Calculated properties

## monoclinic VHfO4 (P21/c, #14)
PBEsol results
mean density of states in a window of roughly ±0.4 eV centred on EF: 0.420 states/eV per atom
largest local magnetic moment (spin contribution): 0.987 Bohr magnetons

## MnFe2Pt2Co7 (Pmm2), +1.5% shear strain between [100] and [010]
PBE results
mean density of states in a window of roughly ±0.4 eV centred on EF: 1.113 states/eV per atom
spin polarisation in the vicinity of the Fermi level: -47.30 %
largest local magnetic moment (spin contribution): 3.300 Bohr magnetons
strain energy: 1.029 meV per atom
shear stress: 1.760 GPa